HfRhPtCu (Pmmm) | r2SCAN | interband ε2 (0.5 eV) 7.7 | interband ε2 (0.75 eV) 9.6 | interband ε2 (1 eV) 13 | interband ε2 (1.25 eV) 17 | interband ε2 (1.5 eV) 24 | interband ε2 (2 eV) 36
Rh2Te (P-62m) | r2SCAN | interband ε2 (3 eV) 14 | interband ε2 (5 eV) 7.8
ScZr2Co2 (P4/mbm) | r2SCAN | interband ε2 (3 eV) 15 | interband ε2 (5 eV) 8.9
Sr2PdZn6 (P-3m1) | r2SCAN | interband ε2 (3 eV) 6.8 | interband ε2 (5 eV) 3.6
ScRu2Ga (P4/mmm) | r2SCAN | interband ε2 (3 eV) 13 | interband ε2 (5 eV) 10
V2FeCo9 (P4/mmm) | r2SCAN | interband ε2 (3 eV) 27 | interband ε2 (5 eV) 5.3
SrMg5In6 (Cmmm) | r2SCAN | interband ε2 (3 eV) 9.0 | interband ε2 (5 eV) 1.7
Cu4Au3In (Pmma) | r2SCAN | interband ε2 (0.5 eV) 92 | interband ε2 (0.75 eV) 50 | interband ε2 (1 eV) 26 | interband ε2 (1.25 eV) 16 | interband ε2 (1.5 eV) 9.8 | interband ε2 (2 eV) 8.0
CrCoIr2 (Cmcm) | r2SCAN | interband ε2 (0.5 eV) 66 | interband ε2 (0.75 eV) 52 | interband ε2 (1 eV) 37 | interband ε2 (1.25 eV) 37 | interband ε2 (1.5 eV) 45 | interband ε2 (2 eV) 48
Ca2IrSi (Amm2) | r2SCAN | interband ε2 (3 eV) 6.9 | interband ε2 (5 eV) 4.6
Sc2ZrNi3 (Cmmm) | r2SCAN | interband ε2 (0.5 eV) 48 | interband ε2 (0.75 eV) 22 | interband ε2 (1 eV) 21 | interband ε2 (1.25 eV) 14 | interband ε2 (1.5 eV) 8.8 | interband ε2 (2 eV) 9.6
YIn2SnSe4 (P2/m) | r2SCAN+rVV10 | interband ε2 (3 eV) 13 | interband ε2 (5 eV) 10
Y4GaSnN (Cmcm) | r2SCAN | interband ε2 (0.5 eV) 21 | interband ε2 (0.75 eV) 27 | interband ε2 (1 eV) 26 | interband ε2 (1.25 eV) 23 | interband ε2 (1.5 eV) 24 | interband ε2 (2 eV) 14
Ag2Au (I4/mmm) | r2SCAN | interband ε2 (3 eV) 3.6 | interband ε2 (5 eV) 4.2
Mg16TaAl12 (I-43m) | r2SCAN | interband ε2 (3 eV) 11 | interband ε2 (5 eV) 2.1
SrAu3Zn (I4mm) | r2SCAN | interband ε2 (3 eV) 5.2 | interband ε2 (5 eV) 4.5